Simulation summary

TaSiC₂ in P4̄m2, #115, neutral vacant C site (next to 2 Si and 2 Ta), 32-atom supercell, elemental reference states by r2SCAN+SOC => formation energy 2.13 eV
CaScSb in P4/nmm, neutral Sc-on-Ca antisite, 24-atom cell, from the pure elements by GAM (remark: doubtful: it includes the strain energy of another functional's geometry) => formation energy 0.11 eV
MgPd2Ga in P63/mmc, neutral Pd-on-Ga antisite, 32-atom cell, from the pure elements by DFT-PBEsol => formation energy 1.40 eV
La5SnGe2 in Fmmm, neutral La vacancy (8-fold site), 32-atom cell, from the pure elements by DFT-PBEsol (remark: doubtful: this method may have relaxed the cell to another structure than the given one) => formation energy 1.96 eV
Sn3GeSi2 in I-4m2, neutral Sn-on-Ge antisite, 30-atom cell, from the pure elements by DFT (LDA) (remark: doubtful: it includes the strain energy of another functional's geometry) => formation energy -0.11 eV
Ga₂SSe₂ in Cm, #8, neutral H interstitial, 30-atom supercell, elemental reference states by MS0 (remark: doubtful: it includes the strain energy of another functional's geometry) => formation energy 1.48 eV
FeIr₂ in P2₁/m, #11, neutral O interstitial, 24-atom supercell, Ir-rich conditions by vdW-DF2 (remark: doubtful: it includes the strain energy of another functional's geometry) => formation energy 2.74 eV
IrAgCu2Al4 in P3m1, neutral Al-on-Ag antisite, 32-atom cell, from the pure elements by DFT-PBEsol => formation energy 0.02 eV
YNi₄In in F4̄3m, #216, neutral vacant Y site, 24-atom supercell, elemental reference states by r2SCAN+rVV10 => formation energy 3.10 eV
AgNiSO₄F in P1̄, #2, neutral vacant Ni site (site 1 of 2), 32-atom supercell, elemental reference states by MS-PBEl (remark: doubtful: it includes the strain energy of another functional's geometry) => formation energy 3.16 eV
Ga₂Se₃ in C2/m, #12, neutral vacant Se site (site 1 of 3), 30-atom supercell, Ga-rich conditions by SOGGA11 (remark: doubtful: it includes the strain energy of another functional's geometry) => formation energy 0.96 eV
Ba2Ag4SnGe3 in P-4m2, neutral Ge vacancy (5-fold site), 30-atom cell, from the pure elements by hybrid DFT (HSE06) (remark: doubtful: it includes the strain energy of another functional's geometry) => formation energy 0.79 eV
Mg9In2Sn in P4/mmm, neutral Mg vacancy (site 4 of 4), 24-atom cell, from the pure elements by DFT-PBEsol => formation energy 0.82 eV
VPdS₂ in P6̄m2, #187, neutral vacant Pd site, 36-atom supercell, elemental reference states by hybrid DFT (HSE06) (remark: doubtful: it includes the strain energy of another functional's geometry) => formation energy 1.23 eV
isokite (CaMgPO₄F), neutral vacant Mg site, 48-atom supercell, elemental reference states by PET-OMat-S+D3(BJ) (machine-learned potential) => formation energy 9.70 eV
Ga₄Al₃P₃As₄ in R3m, #160, neutral P self-interstitial, 42-atom supercell, elemental reference states by AM05 (remark: doubtful: it includes the strain energy of another functional's geometry) => formation energy 2.79 eV
Ba4La3YTe8 in R-3m, neutral Ba vacancy (site 2 of 2), 32-atom cell, from the pure elements by DFT (r2SCAN) (remark: doubtful) => formation energy 1.91 eV
Cd4Zn2S5Se in P3m1, neutral Cd vacancy (site 2 of 4), 36-atom cell, from the pure elements by SevenNet-l3i5 (machine-learned potential) => formation energy 3.26 eV
Ba₆RhPd₂Au in R3, #146, neutral vacant Pd site (next to 6 Ba and 1 Rh), 30-atom supercell, elemental reference states by DFT-PBEsol => formation energy 0.64 eV
NbW₂Mo₃ in Cmmm, #65, neutral vacant W site, 36-atom supercell, elemental reference states by DFT (r2SCAN) => formation energy 3.97 eV
Zr₂Ti₄MoN₇ in P1̄, #2, neutral vacant N site (next to 2 Mo and 4 Ti), 42-atom supercell, elemental reference states by PET-MAD-S 1.6 (machine-learned potential) => formation energy 1.21 eV
KYRuH₆ in F4̄3m, #216, neutral vacant Y site, 72-atom supercell, elemental reference states by DFT (r2SCAN) => formation energy 6.66 eV
Ba₂NiO₄ in I4/mmm, #139, neutral vacant Ni site, 35-atom supercell, elemental reference states by DFT-PBEsol => formation energy 4.28 eV
BiSb₅Se₂Te₇ in P3m1, #156, neutral vacant Sb site (site 5 of 5), 45-atom supercell, elemental reference states by HSE06+D3(BJ) (remark: doubtful: it includes the strain energy of another functional's geometry) => formation energy 2.27 eV